DFT results

crystal; system; method; remark; ΔE_form (ref. CH₄(g) and H₂(g)) [eV]; shift in adsorption energy vs. the clean surface (positive if weaker) [eV]
CCHC adsorbed on CN-precovered Rh(111) with 2.0 CN per nm²; slab area 1.01 × 10⁻¹⁴ cm² per cell; RPBE//rev-vdW-DF2; the same calculation in rev-vdW-DF2 missed its lab check on clean surfaces; 4.94; 0.04